Computed values

a 3-atom Nb cluster on Si(111), with one CH3 on each top Si atom (lowest form found, unreacted with the surface) was studied in r2SCAN+rVV10 (remark: this method missed its lab check; an atom lies within the surface; includes the cost of raising sunken adatoms to the surface; rests on an intact structure that is metastable against reacting with the surface), where its binding energy per atom relative to isolated adatoms (positive = bound) equals -0.03 eV and its detachment energy of one atom to an isolated adatom equals 1.32 eV.